| crystal | space group | theory | mass density [g/cm^3] | mean nearest-neighbour (NN) spacing [Å] | length of lattice vector a [Å] | average distance from the Cd site to its 4 nearest neighbors [Å] |
|---|---|---|---|---|---|---|
| Cd2Pb | Fm-3m | r²SCAN | 8.248 | 3.046 | 7.033 | 3.046 |